{"formula": "Cd2Mg3ZnS6", "sg": "No. 6", "xc": "B3PW91", "remark": "doubtful: it includes the strain energy of another functional's geometry", "ΔE_mix vs. R3m CdZn2S3 and R3m CdMg2S3 [meV atom⁻¹]": 2.655}
{"formula": "Cd2MgZn3S6", "sg": "No. 6", "xc": "r²SCAN", "remark": "doubtful: it includes the strain energy of another functional's geometry", "ΔE_mix vs. R3m CdZn2S3 and R3m CdMg2S3 [meV atom⁻¹]": 4.901}